Calculated properties

ωB97M(2) with measured sublimation enthalpies run on reaction 1/3 Ru3(CO)12(g) + 2 O2(g) → Ru(s) + 4 CO2(g) (remark: the same calculation in ωB97M-V missed its lab check) finished: heat of reaction at 298 K (ΔH) = -9.14 eV
ωB97M-V with measured sublimation enthalpies run on reaction Rh(acac)3(g) + 9 O2(g) → Rh(s) + 9 CO2(g) + 6 CO(g) + 21/2 H2(g), acac: acetylacetonate (remark: this method missed its lab check) finished: heat of reaction at 298 K (ΔH) = -31.22 eV
ωB97M-V with measured sublimation enthalpies run on reaction Ir(acac)(CO)2(g) + 5/2 H2(g) → Ir(s) + 4 CO(g) + 3 CH4(g), acac: acetylacetonate (remark: this method missed its lab check) finished: heat of reaction at 298 K (ΔH) = -0.17 eV
ωB97M(2) with measured sublimation enthalpies and rev-vdW-DF2's formation energy of the solid run on reaction Ni(EtCp)2(g) + 2 SiH3N(CH3)2(g) → NiSi2(s) + 2 cyclo[C(CCH2)CHCHCHCH](g) + 2 CH3NCH2(g) + 7 H2(g) (remark: the same calculation in ωB97M-V missed its lab check) finished: heat of reaction at 298 K (ΔH) = 7.60 eV
ωB97M(2) with measured sublimation enthalpies run on reaction MoH2Cp2(g) + 4 CH3OH(g) → Mo(s) + 5 C2H4(g) + 4 HCHO(g) (remark: the same calculation in ωB97M-V missed its lab check) finished: heat of reaction at 298 K (ΔH) = 4.15 eV